DFT results

crystal, case, theory, remark, energy as a hydroxyl beside two trapped electrons less that as a hydride (charge -1) [eV]
H at an interstitial site in amorphous In-W-Zn oxide (In:W:Zn = 3:1:2 at. ratio), mean value over the sites, HSE06 (relaxed in HSE06), a learned potential made the glass; not checked against measurements, -0.63
interstitial H in amorphous In-Ga-Sn-Zn oxide (In:Ga:Sn:Zn = 2:1:1:2), mean over sites, HISS, "a learned potential made the glass; not checked against measurements; some of its traps are shallow in r2SCAN, and may ionise in a larger cell", -0.35